rev-vdW-DF2 predicts that the transition state for diffusion of F into the Ni-terminated δ-Ni2Si(100) surface (axes b < a < c, the most weakly bound atom of an adsorbed layer of 9.6 F atoms/nm² (5 per cell), with the others left on the surface, between its most stable site on the surface and that up to 2.15 Å deep) (remark: the layer reconstructs the surface, and other reconstructions may be lower; the saddle leads to a state with another adatom moved) has a height h of F above the top atoms of the bare surface of -1.70 Å, a F–Ni nearest-neighbour distance of 2.23 Å, a F–Si nearest-neighbour distance of 2.30 Å, a shortest distance from this fluorine atom to another fluorine atom of the layer of 3.92 Å and a net Bader charge of F of -0.75 e.

rev-vdW-DF2 gives interstitial fluorine beneath the stepped Ir(211) surface (F areal density 1.4 nm⁻², energetically preferred site between 2.15 and 4.3 Å deep) (remark: metastable, as a structure with a displaced host atom lies over 1 eV lower) a height h of F above the top atoms of the bare surface of -2.96 Å, a F–Ir nearest-neighbour distance of 2.01 Å and a net Bader charge of F of -0.61 e.